Calculated properties

We ran transition-state theory on HSE06-D3(BJ)//r2SCAN+rVV10 with a CCSD(T) cluster correction on the etch step (*NH)2(*O)SiF + H(g) → (*NH)2SiHF + *O• (H• breaking the Si-O back bond, from the Si side; NH in place of two of the site's O neighbours) on hydroxylated α-cristobalite SiO2(101) (4.9 OH/nm², single silanols) (1.63 nm² surface cell) (remark: this method missed its lab check on barriers; a lower path may exist; semilocal DFT tends to lower or remove radicals' barriers; the saddle may be that of another motion) and found that its base-10 logarithm of the reaction rate in s⁻¹ per unoccupied site, starting from the gaseous reactant at 1 Torr and 25 °C is -36.5, its base-10 logarithm of the reaction rate in s⁻¹ per unoccupied site, starting from the gaseous reactant at 1 Torr and 250 °C is -18.7 and its base-10 logarithm of the reaction rate in s⁻¹ per unoccupied site, starting from the gaseous reactant at 1 Torr and 600 °C is -9.3.